Task: estimate the DFT (r2SCAN) result for BaCuAuSn2 [I-4m2].
Answer: reflectance (450 nm) 53 %, reflectance (550 nm) 50 %, reflectance (633 nm) 46 % and reflectance (650 nm) 46 %

Task: estimate the DFT (r2SCAN) result for TiPd2Bi [P4/mmm].
Answer: permittivity at 633 nm (ε1) -1.2 and permittivity at 633 nm (ε2) 32

Task: estimate the DFT (r2SCAN) result for TiWSi [Pnma].
Answer: colour CIELAB (L*) 79, colour CIELAB (a*) -2, colour CIELAB (b*) 4 and colour CIELAB (C*) 4

Q: What does hybrid DFT (HSE06) give for K3Pr2SmSe6 [C2/m] (remark: 4f levels left out)?
A: The calculated band gap is 2.6 eV.

Q: What does r2SCAN+U give for Ca2CrF6 [P42/mnm]?
A: The quadrupole coupling size (Cr) is 38.9 MHz and the highest NQR line (Cr) is 19.6 MHz.

Task: estimate the DFT (r2SCAN) result for Sc5TiIn6 [Immm] (remark: metallic, and in good metals electrons carry most of the heat).
Answer: bulk over shear modulus 1.62, longitudinal sound speed 4.72 km/s, transverse sound speed 2.75 km/s, mean sound speed 3.05 km/s, Debye temperature 325 K and minimum lattice thermal conductivity 0.73 W/(m K)

Task: estimate the DFT (r2SCAN) result for Ba2Ga3Al6 [P-62m].
Answer: states at the Fermi level per eV per atom of its element (Ba 5d) 0.42, states at the Fermi level per eV per atom of its element (Ga 4s) 0.058, states at the Fermi level per eV per atom of its element (Ga 4p) 0.17 and states at the Fermi level per eV per atom of its element (Al 3p) 0.17

Q: What does r2SCAN+rVV10 give for Ag5BiTe4 [Pmmn]?
A: The hole mass (along b) is 0.056 m_e, the hole mass (along c) is 0.73 m_e and the hole mass (along a) is 17 m_e.

Q: What does r2SCAN+U+rVV10 give for CsCu2TcBr8 [C2/m]?
A: The nearest neighbours (Cu–Br) is 2.34 Å, the nearest neighbours (Tc–Br) is 2.51 Å and the nearest neighbours (Cs–Br) is 3.65 Å.

Task: estimate the DFT (r2SCAN) result for Sc3Pd12Sb [P4/mmm].
Answer: interband ε2 (3 eV) 14 and interband ε2 (5 eV) 7.4

Task: estimate the r2SCAN+U result for Sr3Ti2TaO9 [P-3m1].
Answer: mean Bader basin volume (Sr) 15.9 Å³, mean Bader basin volume (Ti) 7.0 Å³, mean Bader basin volume (Ta) 8.8 Å³ and mean Bader basin volume (O) 12.9 Å³

Q: What does DFT (r2SCAN) give for TiMnPt2 [Pmmm]?
A: The states at Fermi level with spin-orbit coupling is 0.66 per eV per atom and the cohesive energy with spin-orbit coupling is 5.40 eV/atom.

Q: What does DFT (r2SCAN) give for CaAu2ZnAl [I-4m2]?
A: The reflectance (450 nm) is 67 %, the reflectance (550 nm) is 75 %, the reflectance (633 nm) is 78 % and the reflectance (650 nm) is 79 %.

Task: estimate the DFT (r2SCAN) result for Sc2Mn3Si5 [Ibam].
Answer: nearest neighbours (Mn–Si) 2.26 Å and nearest neighbours (Sc–Si) 2.78 Å

Task: estimate the DFT (r2SCAN) result for K2Mg3F8 [C2/m].
Answer: distance to the next valence band 0.00 eV

Q: What does DFT (r2SCAN) give for inverse spinel magnesium gallate [Imma]?
A: The field gradient Vzz (Mg) is 0.52 ×10²¹ V/m², the field gradient's asymmetry (Mg) is 0.80, the quadrupole coupling size (Mg) is 2.50 MHz and the highest NQR line (Mg) is 0.683 MHz.